Calculated properties

transition-state theory on HSE06-D3(BJ)//r²SCAN+rVV10 gives the reaction FC6H4NH2* → FC6H4NH2 at a full inhibitor layer of FC6H4NH2 (bound by FC6H4NH2 + OH* → C6H5NF* + H2O; 3.3 per nm²) on amorphous HfO2 with 6.7 OH per nm² (1.19 nm² cell) (remark: r2SCAN+rVV10 missed its lab check on layers' densities and losses; one patch of a glass that a learned potential made; the saddle may be that of another motion) a log10 of net reaction events per site per second at 150 °C, disregarding competing reactions of 2.4, a log10 of net reaction events per site per second at 250 °C, disregarding competing reactions of 5.4, a log10 of net reaction events per site per second at 350 °C, disregarding competing reactions of 7.4 and a log10 of net reaction events per site per second at 450 °C, disregarding competing reactions of 8.8.